Computed values

With PET-MAD-S 1.6 (machine-learned potential), we obtain for rhombohedral Al3B2P5 [No. 160] a shear modulus (Hill average) of 65.68 GPa, a Young's modulus (Hill average) of 160.6 GPa, an elastic constant C11 of 175.3 GPa, an elastic constant C12 of 44.73 GPa, an elastic constant C13 of 47.11 GPa and an elastic constant C33 of 250.9 GPa. With HSE06, we obtain for tetragonal Zr3MoRh2 [No. 123] (remark: doubtful: it includes the strain energy of another functional's geometry) an energy of formation of -0.68 eV/atom. Calculations on tetragonal Zr2N [No. 141] with WC yield a density of states within about 0.2 eV of the Fermi level of 0.416 states/eV per atom. Calculations on Mn2FeAl3 [P4/mmm] with PBEsol+SOC yield a density of states within about 0.2 eV of the Fermi level of 0.757 states/eV per atom, a largest spin moment on one atom of 2.031 μB and a largest orbital moment on one atom, in size of 0.042 μB.